Calculated properties

formula & system & functional & zero-point vibrational energy (ZPVE) correction to the reaction energy between separated reactants and separated products [eV] \\
\hline
Ge(110) surface with H termination & reaction BH3(g) + H* → BH2* + H2(g) (exchange with a surface group; the two bonds swap partners) at a surface Ge atom, 1.36 nm² slab cell & r2SCAN+rVV10 & -0.06 \\